DFT results

| crystal | symmetry | case | method | remark | volume [Å³ per atom] |
|---|---|---|---|---|---|
| SeOH2 | Pca2_1, #29 | at 6 gigapascals | HSE06+D3 | - | 10.0 |
| WMoN2 | R-3m, #166 | - | r²SCAN | - | 10.2 |
| PdPt2Sb2 | R-3m, #166 | -1% uniaxial deformation along [11-20] | SG4 | - | 19.4 |
| GeHf2C2Sn | I-4m2 | - | PET-MAD-S 1.6 (machine-learned potential) | doubtful: it relaxed to a cell whose proportions differ from the given one's by over 8% | 19.0 |